Simulation summary

DFT-LDA run on B4PAsSb2 (space group No. 25), selenium at the arsenic position, 1 in 8 (remark: doubtful: it includes the strain energy of another functional's geometry) finished: substitution energy E_sub = 1.12 eV
SOGGA11 run on Ti5Se4 (space group I4/m), Y substituting for Ti (12-fold site), 1 in 15 (remark: doubtful: it includes the strain energy of another functional's geometry) finished: substitution energy E_sub = 1.29 eV
MACE-MPA-0+D3(BJ) (machine-learned potential) run on Ga4Al4TeSe7 (space group No. 156), zinc at the gallium position (site 2 of 4), 1 in 16 finished: substitution energy E_sub = 0.78 eV
r2SCAN+rVV10 run on Mn3CoAl4 (space group P4/mmm), Ge substituting for Al (12-fold site), 1 in 16 finished: substitution energy E_sub = 0.50 eV